DFT results

AuSc2N (Cmcm, No. 63) / r²SCAN / formation energy per atom -1.40 eV atom⁻¹
BaMg5In2 (Immm) / r²SCAN / formation energy per atom -0.25 eV atom⁻¹
Cu2AgGeS4 (I-42m, No. 121) / r²SCAN / formation energy per atom -0.36 eV atom⁻¹
CrTl5Br8 (Cmmm, No. 65) / r2SCAN+U+rVV10 / formation energy per atom -0.90 eV atom⁻¹
MnHg2F8 (C2/m, No. 12) / r2SCAN+U / formation energy per atom -2.04 eV atom⁻¹
NaUO2(AsO4) (P-1) / r²SCAN / formation energy per atom -2.41 eV atom⁻¹
Cu2Mg2CaGe2 (R-3m, No. 166) / r²SCAN / formation energy per atom -0.37 eV atom⁻¹
Pt3NiV2 (Cmmm, No. 65) / r²SCAN / formation energy per atom -0.50 eV atom⁻¹
ZnSe3O9 (Cc, No. 9) / r²SCAN / formation energy per atom -0.73 eV atom⁻¹
Al3ZnCa3Si2 (P-62m, No. 189) / r²SCAN / formation energy per atom -0.43 eV atom⁻¹
OsSnLi4O6 (C2, No. 5) / r²SCAN / formation energy per atom -1.81 eV atom⁻¹
Zn2Ir2Ba (I4/mmm, No. 139) / r²SCAN / formation energy per atom -0.26 eV atom⁻¹
GeNb2O6 (R3) / r²SCAN / formation energy per atom -2.48 eV atom⁻¹
PtRh4V (Cmmm, No. 65) / r²SCAN / formation energy per atom -0.33 eV atom⁻¹
Al2ZnPd4Y (R-3m, No. 166) / r²SCAN / formation energy per atom -0.81 eV atom⁻¹
RuTlTeO6 (P312, No. 149) / r²SCAN / formation energy per atom -1.03 eV atom⁻¹
VRbCl2F (P4/mmm, No. 123) / r2SCAN+U / formation energy per atom -2.25 eV atom⁻¹
AgIn4Bi (C2/m) / r²SCAN / formation energy per atom 0.05 eV atom⁻¹
NpRb2F7 (C2/c, No. 15) / r²SCAN / formation energy per atom -3.46 eV atom⁻¹
Cu3Cr8GeS16 (R3m) / r²SCAN / formation energy per atom -0.89 eV atom⁻¹
V3Cr2Li5O10 (P-1, No. 2) / r2SCAN+U / formation energy per atom -2.42 eV atom⁻¹
Cu3SnO4 (I-42m) / r2SCAN+U / formation energy per atom -0.88 eV atom⁻¹
IrBa6S2Br3 (C2/m, No. 12) / r2SCAN+rVV10 / formation energy per atom -1.83 eV atom⁻¹
RhGaNa2O4 (P2/m, No. 10) / r²SCAN / formation energy per atom -1.71 eV atom⁻¹
GdLa2B10O19 (C2, No. 5) / r²SCAN / formation energy per atom -2.89 eV atom⁻¹
Pu3MnRb4S8 (R-3m, No. 166) / r2SCAN+rVV10 / formation energy per atom -1.74 eV atom⁻¹
Bi4MgP8O28 (P1, No. 1) / r²SCAN / formation energy per atom -2.08 eV atom⁻¹
GaMn4CuSe8 (F-43m, No. 216) / r²SCAN / formation energy per atom -0.71 eV atom⁻¹
CdRh3Lu2 (P-3m1, No. 164) / r²SCAN / formation energy per atom -0.82 eV atom⁻¹
C11H7Cl2NS (P21, No. 4) / r2SCAN+rVV10 / formation energy per atom 0.01 eV atom⁻¹
TiCu2Fr2S4 (P42/mcm, No. 132) / r2SCAN+rVV10 / formation energy per atom -1.23 eV atom⁻¹
HfTmF7 (P21, No. 4) / r²SCAN / formation energy per atom -4.28 eV atom⁻¹